DFT results

Compound  Symmetry  Case  Method  Remark  Result
amorphous InGaZnO4 of low density (4.75 g/cm³)  -  O atom (bonded to 2 In and 1 Ga; to 2 In, 1 Ga and 1 Zn without the defect; 2.73 Å from the defect) at an O vacancy holding two H (charge 0; as two H on metals; the missing O was bonded to 2 In, 1 Ga and 1 Zn; nearest metals In at 2.0 Å, Ga at 2.3 Å, Zn at 2.6 Å, In at 2.6 Å and Zn at 3.5 Å)  HSE06 on r2SCAN geometries  such values missed their lab check; a learned potential made the glass; includes a lasting rearrangement of the glass  quadrupole coupling C_Q of ¹⁷O 3.30 MHz
bare Pt(111)  -  reaction Si2H6 → SiH3* + SiH3* (dissociative adsorption), 1.07 nm² cell  r2SCAN+rVV10  not checked against measurements; its electronic state is in doubt; other bonds change too  reaction energy (from the separated reactants to the product) -5.40 eV
amorphous In-Ga-Zn oxide (In:Ga:Zn = 1:4:1)  -  In atom (with a share of the trapped electrons; neighbours O at 2.03, 2.13 and 2.16 Å; nearest metal Ga at 2.59 Å; 4.21 Å from the defect) at interstitial H (charge -1; as a hydroxyl; nearest metals Ga at 2.5 Å, Zn at 2.5 Å, Ga at 2.5 Å, Ga at 2.5 Å and Ga at 2.7 Å)  HSE06 ΔSCF on r2SCAN geometries  not checked against measurements; a learned potential made the glass; metals trap two of the electrons, and in HSE06 such forms are almost never as stable as charge +1; includes a lasting rearrangement of the glass; without the cell's charged background, about 0.2 eV higher per unit of positive charge  core-level In 3d binding-energy shift (relative to its element's mean in the defect-free film) -0.19 eV
perovskite (CaTiO3)_8 containing 1 Ca-site Sr and 1 Ti-site Hf  -  one special quasirandom structure, stress-free geometry, space group P1, pseudocubic a ≤ b ≤ c, mechanically clamped single domain at 0 K  r2SCAN+rVV10 with PBEsol's Born charges and ε∞  this method missed its lab check; the perovskite cell's tilts and polarity may come from its cation order; a very soft mode makes the permittivity uncertain along one axis; the cell is polar, so this may be a frozen ferroelectric's response; r2SCAN+rVV10 overestimates undoped CaTiO3's permittivity  mean static permittivity 203; static permittivity along a 373; static permittivity along b 130; static permittivity along c 107
SiO2(101) (α-cristobalite, 4.9 single silanols/nm²)  -  band of the rock of CH3 bonded to N (mixed with the antisymmetric deformation of CH3 bonded to N; Si-N stretch of N bonded to two C and Si; the highest in wavenumber of 4 such; one mode per cell) at the reacting site after the step O-SiMe3* + SiH(NMe2)3 → O-SiH(NMe2)2* + SiMe3(NMe2) (earlier: SiMe3(NMe2) binds at O-H and loses NMe2 as HNMe2), 1.6 nm² supercell  r2SCAN+rVV10  the product may have lower forms  share of the named motion in the band 47 %
Mo3Al  Pm-3n, #223  vacancy-mediated migration of Ge, starting from an Ge_Mo–V_Mo pair, whose minimum-energy arrangement puts Ge on the Al sublattice  optB86b-vdW on r2SCAN geometries  not checked against measurements; an upper bound; activation energies built on it missed their lab check  migration barrier (in all three dimensions) 3.06 eV; top of the highest hop in which the guest moves (above the lowest guest-vacancy pair) 1.92 eV
amorphous indium silicon zinc oxide (In:Si:Zn = 3:1:2 in atomic ratio) with interstitial hydrogen  -  sample-averaged  HISS  a learned potential made the glass; the activation energy is too high, to judge by measurements on In-Ga-Zn oxides  long-range migration barrier from the deepest site (charge +1) 1.32 eV
Cu2O  Pn-3m, #224  V_Cu–Mg_Cu complex, charge 0, atom: Mg with 4 O at 1.99 to 2.00 Å, part of the defect  r2SCAN  -  Bader charge of Mg (ground state) 1.68 e
interstitial Ga atom in low-density a-SiO2  -  q = +1, cell-to-cell mean  r2SCAN  not checked against measurements; the glass is a bond-switching model  barrier to migrate 10 Å from its lowest site 0.36 eV
4H-SiC  P63mc  S on C's site next to Ti on Si's site, 4H polytype, charge 0, spin 1, on the quasi-cubic site of C and the quasi-cubic site of Si, about C3v symmetry, nucleus: S with 3 Si at 2.16 to 2.17 Å and 1 Ti at 2.31 Å, part of the defect, 2.31 Å from the atom with the most spin  HSE06  -  quadrupole coupling eQVzz/h of ³³S 10.0 MHz; field-gradient asymmetry η 0.00; net spin on the atom (in its Voronoi cell) 0.113 electrons; net s spin on the atom (in its PAW sphere) -0.005 electrons; net p spin on the atom (in its PAW sphere) -0.022 electrons; net d spin on the atom (in its PAW sphere) 0.044 electrons
an In vacancy with added H near the interface of amorphous HfO2 on amorphous In2O3  -  0.8 Å into the amorphous In2O3 from interface 1  HISS  one site in one model; involves a charge at which the stack's own anions bond to each other; the same calculation in HSE06 missed its lab check  transition level above valence band of amorphous In2O3 (+2/-1) 1.88 eV; transition level above valence band of amorphous In2O3 (+2/-2) 1.78 eV
ferroelectric LiTaO3  R3c, #161  point defect Fe_i  r2SCAN with HSE06 band edges  a lower state may be missing; a charge may not be stable; the carriers may be the host's own  highest stable charge 6 e
α-Al2O3  -  Zn_Al–Mg_Al complex, charge +1, spin 3/2, about C1 symmetry, nucleus: Al with 6 O at 1.83 to 1.99 Å, 6.6 Å from the atom with the most spin  PBEsol on HSE06 geometries  -  quadrupole coupling eQVzz/h of ²⁷Al -2.58 MHz; net spin on the atom (in its Voronoi cell) -0.004 electrons
Mg atom inserted into amorphous Ru46W28N26  -  seeded in the largest open-volume sites and relaxed, site-averaged  r2SCAN  a learned potential made the glass  Bader charge of Mg (at rest) 1.66 e; Bader volume of Mg (at rest) 4.9 Å³; magnetic moment of Mg (at rest) 0 μB; distance from Mg to its nearest atom (at rest) 2.06 Å
Ce-doped polar orthorhombic HfO2 (Pca2₁) with Ce on 12.5% of cation sites  -  (001) film, -2% epitaxial strain, one Hf28Ce4O64 SQS supercell  r2SCAN+rVV10  not checked against measurements  mean static permittivity (at fixed strain) 22.1; static permittivity normal to the film (at fixed strain) 24.0; mean optical permittivity 5.03; static permittivity along the long axis a (at fixed strain) 19.4; static permittivity along b (at fixed strain) 22.8; static permittivity along the polar axis c (at fixed strain) 24.0
diamond-cubic Ge  Fd-3m  Sb on Ge's site next to a vacancy of Ge, at the measured lattice, charge -3  r2SCAN  such values missed their lab check; one k-point can split like atoms by about 0.3 eV  initial-state Ge 2p binding-energy shift from the perfect crystal (mean over 2 atoms 2.5 Å from the defect's centre, the lower in value of 2 sorts there) -1.10 eV; initial-state Ge 2p binding-energy shift from the perfect crystal (one atom 2.5 Å from the defect's centre, the higher in value of 2 sorts there) -0.98 eV; initial-state Ge 2p binding-energy shift from the perfect crystal (mean over 3 atoms 3.3 Å from the defect's centre) -0.51 eV; initial-state Ge 2p binding-energy shift from the perfect crystal (mean over 6 atoms 4.0 Å from the defect's centre) -0.71 eV; initial-state Ge 2p binding-energy shift from the perfect crystal (mean over 3 atoms 4.7 Å from the defect's centre) -0.72 eV
amorphous In-Ga-Zn oxide (In:Ga:Zn = 1:1:4)  -  Zn atom (bonded to 4 O; 2.86 Å from the defect) at interstitial H (charge +1; as a hydroxyl; nearest metals Zn at 2.3 Å, Ga at 2.6 Å, Ga at 2.7 Å, In at 2.9 Å and Zn at 2.9 Å)  r2SCAN  not checked against measurements; a learned potential made the glass; without the cell's charged background, about 0.2 eV higher per unit of positive charge; with the core hole its sign may differ  initial-state Zn 1s binding-energy shift (relative to its element's mean in the defect-free film) -0.06 eV; initial-state Zn 1s binding-energy shift (relative to the same atom without the defect) 0.09 eV
amorphous oxide of In and Zn in the atomic ratio 1:5  -  In atom (bonded to 4 O; 3.93 Å from the defect) at an O vacancy (charge +2; the missing O was bonded to 2 In and 2 Zn; nearest metals In at 2.4 Å, In at 2.5 Å, Zn at 2.6 Å, Zn at 2.6 Å and Zn at 3.4 Å)  r2SCAN  such values missed their lab check, which had only other elements; a learned potential made the glass  quadrupole coupling C_Q of ¹¹⁵In -226 MHz; field-gradient asymmetry η 0.34
Ta4N5  I4/m  B trapped at a vacancy of N, the lowest of the inequivalent N sites, B next to 5 Ta, including the vacancy's formation, B taken from α-rhombohedral B, removed N referred to the pure element  r2SCAN  not checked against measurements  solution energy (without zero-point energy) 1.95 eV
m-ZrO2  -  Ti_Zr–Si_Zr complex, charge +1, spin 1/2, about C1 symmetry, nucleus: Si with 4 O at 1.64 to 1.68 Å, part of the defect, 2.83 Å from the atom with the most spin  HSE06  a lower, rearranged state exists; the isotropic part lacks core polarization  principal ²⁹Si hyperfine value (smallest in size) 18.3 MHz; principal ²⁹Si hyperfine value (middle in size) 19.1 MHz; principal ²⁹Si hyperfine value (largest in size) 20.8 MHz
vacant N site near the boundary between Al2O3 and Al0.25Ga0.75N(0001)  -  in the Al0.25Ga0.75N, 4.0 Å away from interface 1 with Al2O3, gallium face (0001)  r2SCAN  one site in one model; the same calculation in HSE06 missed its lab check  transition level above valence band of Al0.25Ga0.75N (+3/+1) 0.04 eV; transition level above valence band of Al0.25Ga0.75N (+1/0) 2.65 eV
C-type Y2O3  -  point defect Si_Y, charge +2, spin 1/2, on the Y site with 6 O at a mean 2.28 Å, about C1 symmetry, nucleus: Y with 6 O at 2.21 to 2.48 Å, 2.23 Å from the atom with the most spin  DD-PBE0 on HSE06 geometries  the isotropic part lacks core polarization  isotropic ⁸⁹Y hyperfine coupling a 8.58 MHz; axial ⁸⁹Y hyperfine coupling b (A∥ = a + 2b) 0.17 MHz
the aqueous cleavage of the P-O bond of PO(OH)2-OPO(OH)2 (a cluster model of phosphosilicate glass) by F⁻  -  3 further explicit waters, etchant at 1 mol/L, associative path  ωB97M-V/SMD//B3LYP-D4  this method missed its lab check  Gibbs energy of the reactant complex relative to the separated reactants (25 °C) -56.4 kJ/mol
amorphous oxide of In and Zn in the atomic ratio 5:1  -  O atom (bonded to 4 In; 3.37 Å from the defect) at an O vacancy (charge +2; the missing O was bonded to 4 In; nearest metals In at 2.1 Å, In at 2.4 Å, In at 2.6 Å, In at 3.1 Å and In at 3.1 Å)  HSE06 on r2SCAN geometries  such values missed their lab check; a learned potential made the glass  quadrupole coupling C_Q of ¹⁷O -2.23 MHz
Ru(0001), with a quarter layer of O in hcp hollows (2×2)  -  band of the Si-O stretch of O bonded to three Ru and Si (mixed with the symmetric Ru-O stretch of O bonded to three Ru and Si; one mode per cell) at the reacting site after the step SiMe3(NMe2) → SiMe3* + NMe2*, 1.0 nm² cell  rev-vdW-DF2  not checked against measurements; the product may have lower forms  infrared intensity (per cell, field normal to the surface) 69 km/mol
gaseous PtHMe(cod)  -  name: (1,5-cyclooctadiene)hydrido(methyl)platinum  ωB97X-D3(BJ)  -  zero-point energy 6.253 eV
elementary reaction cyclo[CH(SiH3)CHCHCHCH]_ads → cyclo[CH(SiH2)CHCHCHCH]_ads + H_ads over Ni/Si-terminated NiSi(010) (axis setting b < a < c)  -  -  harmonic transition-state theory on rev-vdW-DF2  this method missed its lab check on barriers  log10 of the forward rate constant in s⁻¹ (200 °C) 12.5; log10 of the forward rate constant in s⁻¹ (300 °C) 12.6; log10 of the forward rate constant in s⁻¹ (400 °C) 12.7; log10 of the backward rate constant in s⁻¹ (300 °C, per site at unit coverages) 8.8; log10 of the reaction probability per collision from the gas (300 °C) 0.0
amorphous indium gallium zinc oxide with an atomic ratio of In:Ga:Zn = 5:1:3  -  O atom (bonded to 3 In and 1 Zn; 2.38 Å from the defect) at interstitial H (charge -1; as a hydroxyl; nearest metals Zn at 2.6 Å, Zn at 2.6 Å, In at 2.6 Å, In at 2.6 Å and Ga at 2.7 Å)  r2SCAN  such values missed their lab check; a learned potential made the glass; metals trap two of the electrons, and in HSE06 such forms are almost never as stable as charge +1; includes a lasting rearrangement of the glass  quadrupole coupling C_Q of ¹⁷O -2.09 MHz; field-gradient asymmetry η 0.80
hexagonal La2O3  P-3m1, #164  point defect Ti_La, charge +2, spin 1/2, about Cs symmetry, nucleus: O with 1 Ti at 1.83 Å and 3 La at 2.57 to 2.79 Å, 2.97 Å from the atom with the most spin, mean of 2 alike  DD-PBE0 on HSE06 geometries  -  isotropic ¹⁷O hyperfine coupling a -5.04 MHz; axial ¹⁷O hyperfine coupling b (A∥ = a + 2b) -5.59 MHz; quadrupole coupling eQVzz/h of ¹⁷O -0.98 MHz; net spin on the atom (in its Voronoi cell) 0.031 electrons
a shorted capacitor of wurtzite ZnO (0001) between W(110) electrodes  -  8 cation planes thick, bcc W strained to fit the film, single domain  RPBE on r2SCAN+rVV10 geometries  the same calculation in HSE06 missed its lab check; an interface reacted; sensitive to the k-mesh; a band edge is near the Fermi level in r2SCAN+rVV10, so carriers may spill into the film  electron barrier (interface that the polarization points away from) -0.85 eV; electron barrier (interface that the polarization points toward) -0.69 eV; hole barrier (interface that the polarization points away from) 1.76 eV; hole barrier (interface that the polarization points toward) 1.60 eV
amorphous indium gallium zinc oxide with an atomic ratio of In:Ga:Zn = 3:2:1  -  O atom (of a hydroxyl; neighbours Ga at 1.88 Å (which has 4 O), Zn at 2.07 Å (5 O); H at 0.969 Å; 0.97 Å from the defect) at interstitial H (charge +1; as a hydroxyl; nearest metals Ga at 2.4 Å, Zn at 2.5 Å, Ga at 2.8 Å, Zn at 2.9 Å and Ga at 3.1 Å)  r2SCAN  not checked against measurements; a learned potential made the glass; without the cell's charged background, about 0.2 eV higher per unit of positive charge; with the core hole its sign may differ  initial-state O 1s binding-energy shift (relative to its element's mean in the defect-free film) 0.76 eV; initial-state O 1s binding-energy shift (relative to the same atom without the defect) 0.67 eV
Ga vacancy near the interface of Al2O3 on In0.5Ga0.5As(001) with As surface termination  -  d = 2.4 Å from interface 2 into In0.5Ga0.5As, bottom As-terminated (001) face of In0.5Ga0.5As facing Al2O3, 4-fold As coordination  HSE06  one site in one model; one charge is only metastable; the defect moves or rebonds away from this site; not converged with the cell's size; this method missed its lab check; includes rebonding  vertical level above valence band of In0.5Ga0.5As (charge -2 to -1) 0.04 eV; relaxation energy after the vertical transition (charge -2 to -1) 1.44 eV; mass-weighted displacement ΔQ between the charge states (-1/-2) 26.6 amu^½ Å